Simulation summary

* C7H10N2O (No. 29): r²SCAN+rVV10 shifted to the HSE06 gap onset of direct absorption at 1 per μm 4.03 eV, calculated onset above band gap 0.07 eV, onset of direct absorption at 10 per μm 4.25 eV, direct absorption at 589 nm 0.00 per μm, efficiency of an ideal solar cell 0.5 μm thick by direct absorption 0.0 %
* UPbLiCl6 (No. 163): r²SCAN+U sizes of spin moments (with spin-orbit coupling, U) 2.59 μB, net spin moment (with spin-orbit coupling) 2.89 μB per formula unit
* Rh3MoV2 (No. 123): r2SCAN mean interband ε2 from 800 to 2500 nm 36
* RuMnTaSi (No. 216): r2SCAN formation energy -0.48 eV/atom
* VCu2Ba2F12 (No. 2): r²SCAN+U gap slope with pressure -53.0 meV/GPa, calculated gap slope with log volume 2.85 eV, calculated least direct gap slope with log volume 2.86 eV, log moment slope with log volume -0.16, hydrostatic bulk modulus 53.8 GPa
* VNbMgO6 (No. 102): r2SCAN electrons per atom (filled shells, Nb 4d) 2.5, band centre from the valence band top (filled shells, Nb 4d) -4.20 eV, electrons per atom (filled shells, V 3d) 2.8, band centre from the valence band top (filled shells, V 3d) -4.18 eV, electrons per atom (filled shells, O 2p) 4.9, band centre from the valence band top (filled shells, O 2p) -2.86 eV
* AlOs3Si2 (No. 123): r2SCAN absorption of a small sphere in water (400 to 700 nm) 8.8 μm²/μm³, absorption of a small sphere in water (700 to 1350 nm) 16 μm²/μm³
* Cu2Pt2Y (No. 139): r2SCAN wavelength (dip in reflectance) 410 nm, reflectance (dip in reflectance) 48 %
* Ni12Co3Mo (No. 123): r2SCAN largest spin moment within a sphere 2.14 μB
* TiZr2In2S6 (No. 12): r2SCAN quadrupole coupling size (Zr) 8.49 MHz, highest NQR line (Zr) 2.53 MHz, field gradient Vzz (Ti) -2.85 ×10²¹ V/m², field gradient's asymmetry (Ti) 0.82, quadrupole coupling size (Ti) 17.0 MHz, highest NQR line (Ti) 3.38 MHz
* Mg2ZnO3 (Cmc21): r2SCAN gap slope with pressure 30.1 meV/GPa, calculated gap slope with log volume -3.97 eV, calculated least direct gap slope with log volume -3.97 eV, hydrostatic bulk modulus 132 GPa
* Pd5GeBi (No. 123): r2SCAN states at the Fermi level per eV per atom of its element (Pd 4d) 0.28, states at the Fermi level per eV per atom of its element (Ge 4s) 0.11, states at the Fermi level per eV per atom of its element (Ge 4p) 0.17, states at the Fermi level per eV per atom of its element (Bi 6s) 0.055, states at the Fermi level per eV per atom of its element (Bi 6p) 0.73
* Cu2Pb3I8 (No. 12): r²SCAN+rVV10 calculated least direct gap with spin-orbit coupling 1.65 eV
* Mn2NiTl2O6 (No. 148): r²SCAN+U+rVV10 field gradient Vzz (Tl) -19.6 ×10²¹ V/m², field gradient's asymmetry (Tl) 0.00, field gradient Vzz (Ni) 0.98 ×10²¹ V/m², field gradient's asymmetry (Ni) 0.00, quadrupole coupling size (Ni) 3.83 MHz, highest NQR line (Ni) 1.92 MHz
* CrAg3F7 (No. 65): r²SCAN+U magnetisation 0.15 T, spin polarisation at Fermi level 100 %
* Mn2V3SbP6O24 (No. 1): r²SCAN+U shear modulus 53.7 GPa, Young's modulus 143 GPa, Poisson ratio 0.33, density 3.53 g/cm³, hydrostatic bulk modulus 140 GPa, universal anisotropy index 0.28
* Ba3Sc2O7 (I4/mmm): r2SCAN interband ε2 (0.5 eV) 14, interband ε2 (0.75 eV) 5.2, interband ε2 (1 eV) 5.7, interband ε2 (1.25 eV) 1.9, interband ε2 (1.5 eV) 1.4, interband ε2 (2 eV) 0.81
* GaV7 (No. 139): r2SCAN density 6.47 g/cm³
* Al6HfSc2 (No. 191): r2SCAN colour CIELAB (L*) 75, colour CIELAB (a*) 2, colour CIELAB (b*) -3, colour CIELAB (C*) 4
* GaBa2Sb2 (No. 72): r²SCAN+rVV10 permittivity at 633 nm (ε1) 10, permittivity at 633 nm (ε2) 8.7
* Rh2CrSn (P4/mmm): r2SCAN mean Bader basin volume (Rh) 17.5 Å³, mean Bader basin volume (Cr) 10.8 Å³, mean Bader basin volume (Sn) 15.5 Å³
* CuZr6O (No. 2): r2SCAN unscreened plasma energy of free electrons 2.72 eV, least unscreened plasma energy over polarisations 2.19 eV, lowest plasmon 15.67 eV, sunlight absorbed by an opaque piece 42 %, daylight through a 10 nm film 21 %, width of hyperbolic range 0.00 eV
* AlCu2Pd3 (No. 65): r2SCAN interband ε2 (0.5 eV) 61, interband ε2 (0.75 eV) 39, interband ε2 (1 eV) 32, interband ε2 (1.25 eV) 25, interband ε2 (1.5 eV) 24, interband ε2 (2 eV) 15
* RhMnRbCl6 (No. 149): r²SCAN+U+rVV10 shifted to the HSE06 gap refractive index at 589 nm (across c) 1.89, refractive index at 589 nm (along c) 1.84